[r2SCAN] Sc₅CuS₈ (F4̄3m), neutral scandium vacancy defect (6-fold site), simulation box of 28 atoms (remark: doubtful: the moment doesn't fit the electron count, so bands are partly filled on this k-mesh): net spin moment of the cell = 2.778 μB, largest spin moment on one atom = 0.365 μB
[r2SCAN] CaCoOS (Cmc2₁), neutral cobalt self-interstitial, simulation box of 32 atoms: net spin moment of the cell = 3 μB, largest spin moment on one atom = 2.266 μB